Simulation summary

Within HSE06, the (100) Rb3NaTiO4 surface [P2_1/c] (top layer Rb, then O, from the bulk band edges) is found to have a VBM depth below vacuum of 4.10 eV.

Within HSE06, the (11-1) Be2Sn2AsP3 surface [C2] (top layer P, then Sn, from the bulk band edges) is found to have an EA of 4.04 eV.

O_P in BeCdGe2P4 [I-4] was studied in HSE06, where its (+1/0) CTL above the VBM equals 0.26 eV, its (+1/0) CTL below the CBM equals 1.46 eV, its (0/-1) CTL above the VBM equals 0.68 eV and its (0/-1) CTL below the CBM equals 1.03 eV.

Cl on O's site in SrLu2O4 [Pnma] (site 4c at 0.48 0.25 0.28) was studied in r²SCAN with HSE06 band edges (remark: further charges may be stable), where its number of unpaired electrons (q = +1) equals 0.00 and its number of unpaired electrons (q = 0) equals 1.

Within r2SCAN, the (11-20) manganese monoselenide surface [P6_3mc] (top layer MnSe, then MnSe) is found to have a change in distance of the outermost Mn atoms from the slab midplane on relaxation of -0.59 Å and a change in distance of the outermost Se atoms from the slab midplane on relaxation of 0.14 Å.

A (11-1)-oriented surface of pavonite (AgBi3S5) (top layer S, then BiS) was studied in r2SCAN, where its change in distance of the outermost S atoms from the slab midplane on relaxation equals -0.17 Å.

A dilute In impurity in θ-tantalum(III) nitride was studied in r2SCAN (remark: it replaces Ta), where its solution energy E_sol at solute saturation equals 3.84 eV and its volume change ΔV equals 4.3 Å³ per solute atom.

The (110) surface of Ba4HfTi3O12 [I4mm] (ending in half a plane of O over Ba2HfTiO2, from the bulk band edges) was studied in r2SCAN, where its VBM depth below vacuum equals 6.85 eV.

the (010) Sr2YGaS5 surface [Cmc2_1] (top layer S, then S, from the bulk band edges) was studied in r2SCAN, where its VBM depth below vacuum equals 6.79 eV.

Within r²SCAN+rVV10 with HSE06 band edges, interstitial H in Zn4Te3Se [P-43m] is found to have a (+1/-1) CTL above the VBM of 1.16 eV and a (+1/-1) CTL below the CBM of 0.93 eV.

the (100) TiVP surface [Pnma] (top layer half a layer of P, then V) was studied in r2SCAN, where its isotropic surface stress f (tensile positive) equals 2.7 N/m.

Within r²SCAN with HSE06 band edges, N_O in aluminum orthotantalate [Pbcn] (8d site (0.23, 0.19, 0.08)) is found to have a number of unpaired electrons (q = +3) of 0.00, a number of unpaired electrons (q = +2) of 1, a number of unpaired electrons (q = +1) of 0.00, a number of unpaired electrons (q = 0) of 1 and a number of unpaired electrons (q = -1) of 0.00.

F on Te's site in LaAgOTe [P4/nmm] (in the growth that favours it most) was studied in r²SCAN with HSE06 band edges (remark: further charges may be stable), where its defect formation energy of the +1 charge state for EF at the valence band edge equals 1.45 eV, its defect formation energy of the 0 charge state for EF at the valence band edge equals 2.27 eV, its defect formation energy of the -1 charge state for EF at the valence band edge equals 3.12 eV, its defect formation energy of the -2 charge state for EF at the valence band edge equals 5.11 eV and its defect formation energy of the -3 charge state for EF at the valence band edge equals 7.08 eV.

Within r2SCAN, the (112) La2RuPd3Ge4 surface [P-4m2] (top layer PdGe, then La2RuPdGe2) is found to have an isotropic surface stress f (tensile positive) of 1.6 N/m.

the (100) Mo8P5 surface [Pm] (top layer half a layer of P, then P and Mo) was studied in r2SCAN, where its WF equals 4.67 eV.

the (100) Co3SnB surface [Pm-3m] (top layer Co2B, then CoSn) was studied in r2SCAN, where its WF equals 5.20 eV.